Calculations on hexagonal CuSnNb$_3$S$_6$ in P6$_3$ with r²SCAN yield a density ρ of 5.03 g/cc, a formation energy with respect to competing phases of 105 meV atom⁻¹ and an E$_{coh}$ of 4.98 eV/atom.
Calculations on LiB12 in R-3m with r²SCAN yield a density ρ of 2.51 g/cc, a formation energy with respect to competing phases of 148 meV atom⁻¹, an E$_{coh}$ of 5.79 eV/atom and a N(E$_F$) of 0.20 per eV per atom.
With r²SCAN, we obtain for tetragonal Cu$_5$Be$_5$Zn$_2$ in P4mm a density ρ of 6.66 g/cc, a formation energy with respect to competing phases of 46 meV atom⁻¹, an E$_{coh}$ of 3.53 eV/atom and a N(E$_F$) of 0.22 per eV per atom.
Calculations on monoclinic AlBO$_3$ (aluminium orthoborate) in C2/c with r²SCAN yield a density ρ of 2.68 g/cc, a formation energy with respect to competing phases of 87 meV atom⁻¹ and an E$_{coh}$ of 6.51 eV/atom.
With r²SCAN+rVV10, we obtain for Bi2O3 in C2/c a density ρ of 8.96 g/cc, a formation energy with respect to competing phases of 24 meV atom⁻¹ and an E$_{coh}$ of 4.05 eV/atom. Experimentally, Bi2O3 (P21/c) has a cohesive energy of 3.61 eV per atom (heats of formation). Experimentally, Bi2O3 (α (bismite), P21/c) has a density of 9.37 g/cm³ (calculated from unit cell, X-ray density).
With r²SCAN+rVV10, we obtain for rhombohedral Bi$_2$SnS$_4$ in R$\bar{3}$m a density ρ of 6.16 g/cc, a formation energy with respect to competing phases of 48 meV atom⁻¹ and an E$_{coh}$ of 3.41 eV/atom.
With r²SCAN, we obtain for orthorhombic HfO$_2$ (hafnium(IV) oxide) in Pmn2$_1$ a density ρ of 10.45 g/cc, a formation energy with respect to competing phases of 41 meV atom⁻¹ and an E$_{coh}$ of 7.78 eV/atom. Experiment gives HfO2 (phase not stated) a cohesive energy of 7.98 eV per atom (atomization enthalpy at 298 K, from measured heats, thermochemical cycle). Experiment gives HfO2 (tetragonal, P42/nmc) a density of 10.1 g/cm³.
With r²SCAN, we obtain for monoclinic Ba$_6$PtGeP in C2 a density ρ of 4.14 g/cc, a formation energy with respect to competing phases of 80 meV atom⁻¹, an E$_{coh}$ of 3.52 eV/atom and a N(E$_F$) of 0.24 per eV per atom.
With r²SCAN, we obtain for trigonal Mg$_2$TiON$_2$ in P$\bar{3}$m1 a density ρ of 4.05 g/cc, a formation energy with respect to competing phases of 4 meV atom⁻¹ and an E$_{coh}$ of 5.46 eV/atom.
With r²SCAN, we obtain for hexagonal LiTaO$_2$ in P6$_3$/mmc a density ρ of 9.63 g/cc, a formation energy with respect to competing phases of -28 meV atom⁻¹ and an E$_{coh}$ of 6.39 eV/atom.
With r²SCAN, we obtain for hexagonal CuGe in P6$_3$/mmc a density ρ of 7.41 g/cc, an E$_{coh}$ of 3.77 eV/atom and a N(E$_F$) of 0.325 per eV per atom.
Calculations on tetragonal Y$_2$VO$_4$(PO$_4$) in I$\bar{4}$m2 with r²SCAN yield a density ρ of 4.23 g/cc, a formation energy with respect to competing phases of 7 meV atom⁻¹ and an E$_{coh}$ of 6.53 eV/atom.